Formula  Method  Remark  Result
Pt (100)/LaRu2 (100), lattice match 2  r2SCAN+rVV10  -  work of separation 4.55 J/m²; shortest distance across 2.65 Å; contact potential 2.17 eV
V3B4 (001)/BaSnO3 (110), lattice match 3  r2SCAN+rVV10  this method failed a lab check: work of separation  work of separation 3.07 J/m²
MoO3 (100)/Zn3Mo2O9 (001)  r2SCAN+rVV10  -  work of separation 0.332 J/m²; shortest distance across 2.53 Å; interface dipole 0.313 eV
Pbam PbZrO3(001) on F-43m BeTe(110)  r2SCAN+rVV10  -  work of separation 0.681 J/m²; shortest distance across 1.51 Å; interface dipole -0.921 eV
NaBr (110)/SrAu2O4 (100)  r2SCAN+rVV10  -  work of separation 0.947 J/m²; shortest distance across 2.17 Å; interface dipole -2.12 eV
Im-3m W(110) on Pnma Ni2Ge(100), fit 3  r2SCAN+rVV10  -  work of separation 4.21 J/m²; shortest distance across 2.35 Å; contact potential 0.0349 eV
LiCl (100)/Si (100)  r2SCAN+rVV10  -  work of separation 0.299 J/m²; shortest distance across 2.32 Å; interface dipole -1.14 eV
SnS2 (0001)/Ga2Te5 (101)  r2SCAN+rVV10  -  work of separation 0.199 J/m²; shortest distance across 3.43 Å; interface dipole 0.282 eV